DFT results

formula  symmetry  system  functional  remark  result
AlB2P3  P3m1  at 8 gigapascals  r2SCAN+D3(BJ)-ATM  -  volume 13.5 Å³ per atom
TaZrMn4  F-43m  -  LDA  -  calculated band gap 0.00 eV
Na2ThSnS4  P2/m  -  PBEsol  -  transverse speed of sound in a polycrystal 2.285 km/s; elastic Debye temperature 262.2 K
Co2Pt2IrAl  P4mm  constrained to the Co2Pt2NiAl lattice  OFR2  -  density of states within about 0.2 eV of the Fermi level 0.924 states/eV per atom; spin polarisation near the Fermi level -33.69 %; largest spin moment on one atom 1.831 μB
Sc3In3GaN7  R3m  ε_biax = -0.5% in the (0001) plane  PET-OMat-S (machine-learned potential)  -  volume 11.8 Å³ per atom
LuTaN2O  Pmc21  -  PET-OMat-S (machine-learned potential)  without LO-TO splitting  top optical phonon 912 cm⁻¹
ordered GeSe0.25Te0.75  P4/mmm  -  PBEsol  -  energy of formation -0.10 eV per atom
BaPt2Zn2  I4/mmm  -  AM05  -  volume 20.4 Å³ per atom